{"formula": "hydroxylated α-cristobalite SiO₂(101) (single silanols, 4.9 OH/nm²)", "case": "gain peak (mostly the bend of OH bonded to Mo) in the infrared difference spectrum (after less before, reacting groups only, field normal to the surface, 20 cm-1 line width) of the step O-MoCl4* + H2O → O-MoCl3(OH)* + HCl (earlier: MoCl5 binds at O-H and loses Cl as HCl), cell area 1.6 nm²", "xc": "r²SCAN+rVV10", "remark": "such values missed their lab check in r2SCAN+rVV10; the product may have lower forms", "ω_harm [cm^-1]": 1178}